Calculated properties

WIrCuAl3 (space group P2/m)
functional: PBEsol
mean distance from the W site to its 10 nearest neighbours: 2.616 Å